DFT results

GGA-PBE predicts that orthorhombic ZrNiSi2 (Pmn21) (under biaxial strain of +1.6% in the (001) plane) has a first-shell Si bond distance (max.) of 2.976 Å and a (001) out-of-plane strain of -1.202 %. GGA-PBE gives monoclinic PbGe2SiO8 (C2) (-0.5% axial strain in the [100] direction) a first-shell Si bond distance (max.) of 1.649 Å and a mean strain normal to the load axis of 0.091 %.